According to r2SCAN+U, Ni2ZnO4 [P1, #1] has a mean Bader basin volume (Zn) of 10.1 Å³, a mean Bader basin volume (Ni) of 7.7 Å³ and a mean Bader basin volume (O) of 10.9 Å³.

At the HSE06 level, CsK4CuSb2 [R-3m] shows a calculated least direct gap of 1.96 eV, a calculated band gap with spin-orbit coupling of 1.40 eV and a calculated least direct gap with spin-orbit coupling of 1.82 eV.